DFT results

DFT-PBEsol run on a (111) superlattice of rock-salt MgO and BeO, 1 and 1 cation planes in turn, stress-free, space group R32, pseudocubic axes a ≤ b ≤ c (remark: not checked against measurements; the rock-salt cell is probably only metastable; functionals disagree on whether it's polar; the structure is a saddle, not a minimum) finished: polarization estimated from nominal ionic charges = 0.0 μC/cm2
PBEsol on r2SCAN+rVV10 geometries run on W/o-ZrO₂/W stack in short circuit ((001)-oriented Pca2_1 film, (110)-oriented metal), 8 cation planes thick, bcc W strained to fit the film, abrupt single-domain model, polarization counted from cubic fluorite, with 1/2 F added for each outermost cation at its top interface, polarized toward the top interface (remark: not checked against measurements) finished: through-thickness electric field in the film (positive along P, negative against it) = 0.9 MV/cm
transition-state theory with Eckart tunneling on PW6B95-D3(BJ)//ωB97X-D3(BJ) run on ligand redistribution ZnCl₂(g) + SiH(CH₃)₃(g) → ZnHCl(g) + SiCl(CH₃)₃(g) (remark: not checked against measurements) finished: log₁₀ of the rate coefficient in cm³ molecule⁻¹ s⁻¹ at 100 °C in the high-pressure limit = -24.1, log₁₀ of the rate coefficient in cm³ molecule⁻¹ s⁻¹ at 200 °C in the high-pressure limit = -21.9, log₁₀ of the rate coefficient in cm³ molecule⁻¹ s⁻¹ at 300 °C in the high-pressure limit = -20.4, log₁₀ of the rate coefficient in cm³ molecule⁻¹ s⁻¹ at 400 °C in the high-pressure limit = -19.3
BEEF-vdW on rev-vdW-DF2 geometries run on (111) face of bare silver, ordered monolayer of the carboxylic acid C13H23F3O2 (R-COOH → RCOO* + ½ H2, R = 12,12,12-trifluorododecyl) (remark: not checked against measurements; a small difference, which magnifies errors) finished: ΔE_rxn per additional molecule for a coverage change from 3.47 to 3.97 nm⁻² (exothermic if negative) = -0.9 eV, ΔE_rxn per additional molecule for a coverage change from 3.97 to 4.63 nm⁻² (exothermic if negative) = 0.2 eV
TASK run on oxygen vacancy (V_O) close to the interface of gallium-terminated GaAs(001) with HfO₂, 3.5 Å into the amorphous HfO2 from interface 2, the lower cation-terminated (001) face of GaAs against HfO2, at a site bonded to 2 Hf (remark: one site in one model; shallow levels aren't counted; includes a wider rearrangement of the stack; the defect moves or rebonds away from this site; a lower structure may be missing) finished: stable charge state q for E_F anywhere in the GaAs band gap = 2 e
harmonic transition-state theory on optB88-vdW//rev-vdW-DF2 run on decomposition of surface-bound (CH₃)₃CNH₂ to surface-bound CH₃C(CH₂)(CH₃)NH₂ and hydrogen adatom on Pt(111) (remark: the same calculation in rev-vdW-DF2 missed its lab check on barriers) finished: log10 of the forward rate constant in s⁻¹ at 200 °C = 3.3, log10 of the forward rate constant in s⁻¹ at 300 °C = 4.9, log10 of the forward rate constant in s⁻¹ at 400 °C = 6.0, log10 of the reverse rate coefficient in s⁻¹ per surface site at 300 °C, for unit coverages of the reacting species = 5.0, log10 of the reactive sticking coefficient at 300 °C = 0.0
r2SCAN ΔSCF on r2SCAN+rVV10 geometries run on bare Ta(110), B atom (in BH2; bonded to 2 H, and to 4 Ta of the surface) of the adsorbed product of the step BH3 → BH2* + H*, coverage 0.81 per nm² (remark: not checked against measurements; the product may have lower forms) finished: XPS chemical shift of B 1s vs. B bonded to 3 H in BH₃(g) (adsorbate-free surface work function added) = -5.33 eV, initial-state B 1s binding energy shift (vs. B bound to 3 H in gaseous BH₃, work function of the adsorbate-free surface added) = -0.01 eV, final-state (FS) term of the B 1s CLS (ref. B bound to 3 H in BH₃ gas, adsorbate-free surface WF added) = -5.32 eV
r2SCAN on HSE06 geometries run on alpha-quartz SiO2 (P3221), Ge on Si's site next to interstitial Cu, charge 0, spin 1/2, about C1 symmetry, nucleus: Cu with 2 O at 1.93 to 1.98 Å and 1 Ge at 2.33 Å, part of the defect and with the most spin (remark: not checked against measurements; this charge is never the stable one) finished: copper-63 quadrupolar coupling constant = 30.5 MHz